Calculated properties

formula & symmetry & theory & result \\
\hline
Sr$_2$AgO$_4$ & I4/mmm, tetragonal & HSE06 hybrid DFT & DOS within ~0.2 eV of E$_F$ 0.057 states/eV per atom \\
Hf2ZrTaN4 & P3m1 & r2SCAN meta-GGA & DOS within ~0.2 eV of E$_F$ 0.336 states/eV per atom \\
YTaSb & P4/nmm, tetragonal & GGA-PBEsol & DOS within ~0.2 eV of E$_F$ 0.504 states/eV per atom; isotropic shear modulus μ (Hill approximation) 45.38 GPa; aggregate Young's modulus Y (VRH) 120.4 GPa; elastic constant C$_{11}$ 149.5 GPa; elastic constant C$_{12}$ 135.1 GPa; elastic constant C$_{13}$ 68.02 GPa \\
ScCo$_2$Zr & Fm-3m, cubic & HSE06 hybrid DFT & DOS within ~0.2 eV of E$_F$ 0.368 states/eV per atom; spin polarization near the Fermi level 37.41 %; largest single-site spin moment (m$_{max}$) 1.566 μB \\